Simulation summary

formula & system & method & remark & result \\
\hline
a-InGaZnO4 & O atom (bonded to 2 In, 1 Ga and 1 Zn; 3.09 Å from the defect) at interstitial H (charge +1; as a hydroxyl; nearest metals Ga at 2.5 Å, Zn at 2.5 Å, Zn at 2.7 Å, Ga at 2.7 Å and Ga at 2.8 Å) & LAK on r2SCAN geometries & such values missed their lab check; a learned potential made the glass; includes a lasting rearrangement of the glass & electric quadrupole coupling constant C_Q of the O-17 nucleus 2.33 MHz \\
amorphous phase of In-Ga-Zn-O with 3:1:1 cation stoichiometry & O atom (bonded to 4 In; 3.10 Å from the defect) at an O vacancy (charge +2; the missing O was bonded to 2 In, 1 Ga and 1 Zn; nearest metals Zn at 2.1 Å, In at 2.5 Å, In at 2.5 Å, Ga at 2.7 Å and In at 3.5 Å) & HSE06 on r2SCAN geometries & such values missed their lab check; a learned potential made the glass; includes a lasting rearrangement of the glass & electric quadrupole coupling constant C_Q of the O-17 nucleus 5.92 MHz \\
amorphous Ga2O3 & O atom (bonded to 3 Ga; 2.97 Å from the defect) at interstitial H (charge -1; as a hydroxyl; nearest metals Ga at 2.3 Å, Ga at 2.5 Å, Ga at 2.6 Å, Ga at 2.9 Å and Ga at 3.2 Å) & r2SCAN & such values missed their lab check; a learned potential made the glass; metals trap two of the electrons, and in HSE06 such forms are almost never as stable as charge +1; includes a lasting rearrangement of the glass; the sign means little, as η is near 1 & electric quadrupole coupling constant C_Q of the O-17 nucleus -5.05 MHz; electric field gradient asymmetry parameter 0.94 \\
amorphous phase of In-Ga-Zn-O with 2:1:1 cation stoichiometry & O atom (bonded to 4 In; 3.35 Å from the defect) at an O vacancy (charge 0; the missing O was bonded to 1 In, 1 Ga and 1 Zn; nearest metals Zn at 1.5 Å, Ga at 1.7 Å, In at 2.1 Å, Ga at 2.9 Å and Zn at 3.5 Å) & LAK on r2SCAN geometries & such values missed their lab check; a learned potential made the glass & electric quadrupole coupling constant C_Q of the O-17 nucleus -0.95 MHz \\